Calculated properties

Task: estimate the HSE06 result for an O atom (bonded to 2 Si at 1.65 to 1.66 Å with an angle of 148°; 0.2 Å into the Si from the interface) in a stack of Al2O3 layer on the (001) surface of silicon (remark: one small model of the interface).
Answer: IAO-derived net atomic charge q(O) in the ground state -0.89 e

Task: estimate the HSE06-D3(BJ) on r2SCAN+rVV10 geometries result for a bilayer of H-WSTe (S-W-Te from the bottom) on WSe2 sliding from AbA BcB to AbA CaC stacking (sites lettered from the bottom, anions in capitals, strained to a common lattice) (remark: not checked against measurements).
Answer: change in the vacuum-to-vacuum electric potential difference, top minus bottom 119.1 mV and half the magnitude of the change in 2D out-of-plane polarization on switching 0.527 pC/m

Task: estimate the a collision-limit estimate on ωB97M(2)//PBE0-D3(BJ) result for the gas-phase reaction WOF4(NH2Me) → WOF4 + MeNH2 (remark: not checked against measurements).
Answer: maximum possible log10 k∞ at 200 °C, k∞ in s⁻¹ 4.7, maximum possible log10 k∞ at 300 °C, k∞ in s⁻¹ 6.9 and maximum possible log10 k∞ at 400 °C, k∞ in s⁻¹ 8.5

Task: estimate the ωB97M-V/SMD//B3LYP-D4 with no outer waters result for [Bi(NO3)(H2O)7]²⁺ in aqueous solution (square antiprismatic, singlet, ligand bound by 1 O; ligand, in any protonation state: nitrate).
Answer: q_IAO(Bi) 1.85 e, sum of IAO partial charges over the atoms of the NO3 ligand -0.79 e, mean IAO charge of the aqua ligands 0.13 e and charge of the most positive hydrogen atom in the intrinsic atomic orbital basis 0.436 e

Task: estimate the r2SCAN+rVV10 result for the etch reaction CoCl2(s) + Hacac(g) → CoCl(acac)(g) + HCl(g) of CoCl2 bulk in R-3m.
Answer: overall reaction energy per atom removed 1.91 eV

Task: estimate the PBEsol result for antipolar orthorhombic (Pbca) ZrO2 with Ba on 3.12% of the cation sites and compensating vacancies on 1.56% of the O sites (clamped to the polar phase's (111) plane at -1% biaxial strain, in its own lowest orientation, one quasi-random Zr31BaO63 cell) (remark: not checked against measurements).
Answer: min(apc, bpc, cpc) 5.019 angstrom, intermediate pseudocubic lattice parameter 5.089 angstrom and longest pseudocubic axis 5.251 angstrom

Task: estimate the CCSD(T)//ωB97X-D3(BJ) result for the gas-phase ion-pair dissociation e⁻ + BFI → BF⁺ + I⁻ + e⁻ (remark: not checked against measurements).
Answer: 0 K thermochemical threshold energy 9.28 eV

Task: estimate the RPBE result for Mg substituting for Al at the Σ3 (112)[1-10] symmetric tilt grain boundary in CsCl-type NiAl (one solute atom per 0.80 nm²) (remark: not checked against measurements).
Answer: Rice-Wang ΔW_sep per solute, most favorable free-surface site on either side of the fracture (< 0 embrittling) -0.61 eV